Computed values

Compound; Case; Theory; Result
gas-phase reaction MoO2Br2 + Si(OOH)(OSiH3)3 → MoO2(OOSi(OSiH3)3)Br + HBr; "second reactant: a molecular model of a hydroperoxide; surface modeled: silica"; ωB97X-D3(BJ); "interatomic distance R(H-Br) of the newly created bond in the second product 1.42 Å; Mayer bond order (MBO) of the newly formed H–Br bond in the second product 0.99"
pre-reaction complex of the gas-phase protolysis MoO2Br2 + N2H4 → MoO2(NH2NH)Br + HBr; spin singlet; ωB97X-D3(BJ); "H–Br distance (bond formed in the reaction) 2.88 Å; H-Br MBO (bond formed on reaction) 0.00"
the transition state of the gas-phase protolysis SiBr4 + CH3OH → SiBr3OCH3 + HBr; singlet path; ωB97X-D3(BJ); "interatomic distance R(H-Br) of the incipient bond 1.85 Å; forming-bond H-Br Mayer BO 0.38"
transition state for the gas-phase protolysis reaction TaBr5 + N2H4 → Ta(NH2NH)Br4 + HBr; 2-step reaction in the singlet state, step 2; ωB97X-D3(BJ); "H–Br distance (bond formed in the reaction) 1.60 Å; H-Br MBO (bond formed on reaction) 0.72"
gas-phase reaction MoO2Br2 + Si(NH2)4 → MoO2(NHSi(NH2)3)Br + HBr; "second reactant: a molecular model of an amino group; surface modeled: silicon nitride"; ωB97X-D3(BJ); "interatomic distance R(H-Br) of the newly created bond in the second product 1.42 Å; Mayer bond order (MBO) of the newly formed H–Br bond in the second product 0.99"
reactant complex of the gas-phase reaction MoO2Br2 + Si(OH)(CH3)(OSiH3)2 → MoO2(OSi(CH3)(OSiH3)2)Br + HBr; "singlet; second reactant: a molecular model of a silanol beside a methyl; surface modeled: a low-k organosilicate"; ωB97X-D3(BJ); "H–Br distance (bond formed in the reaction) 2.64 Å; H-Br MBO (bond formed on reaction) 0.02"
pre-reaction complex of the gas-phase protolysis NbBr5 + N2H4 → Nb(NH2NH)Br4 + HBr; spin singlet; ωB97X-D3(BJ); "H–Br distance (bond formed in the reaction) 2.67 Å; H-Br MBO (bond formed on reaction) 0.03"
transition state of the gas-phase protolysis MoO2Br2 + CH3CH(CH3)OH → MoO2(CH3CH(CH3)O)Br + HBr; along the singlet reaction coordinate; ωB97X-D3(BJ); "interatomic distance R(H-Br) of the incipient bond 1.59 Å; forming-bond H-Br Mayer BO 0.66"